Simulation summary

crystal, case, theory, calculated bandgap [eV]
AgAuSc, "thin (100)-oriented layer, t ≈ 9 Å, outermost Ag atoms replaced with Pd", hybrid DFT (HSE06), 0.00